We ran PBE+D3(BJ) on a free-standing 2D crystal of SnVTiS6 (space group Cm, No. 8) (1L nanosheet) and found that its magnetization M is 0.10 μB per atom.

We ran r²SCAN on the (101) surface of PaBr4 (space group I41/amd) (5.9 Å film) and found that its magnetization M is 0.20 μB per atom.

We ran rVV10 on a free-standing 2D crystal of FeCdBr4 (space group C2/m, No. 12) (1L nanosheet) and found that its magnetization M is 0.67 μB per atom.

We ran rev-vdW-DF2 on a free-standing 2D crystal of NiMnCl2I2 (space group Cm, No. 8) (2-layer slab) and found that its magnetization M is 1.15 μB per atom.

We ran BLYP on TiAuCu2 (space group P4/mmm) and found that its magnetization M is 0.13 μB per atom.

We ran r²SCANh on 4H-MnBaO3 (remark: not the ground state) and found that its magnetization M is 0.60 μB per atom.

When NiMn2Pt2CoFe2 (space group C2/m, No. 12) is calculated with r²SCAN, the magnetization M is 2.15 μB per atom.

When the (101) L10 FeNi surface (space group P4/mmm, No. 123) (12.1 Å thin film) is calculated with RPBE, the magnetization M is 1.66 μB per atom.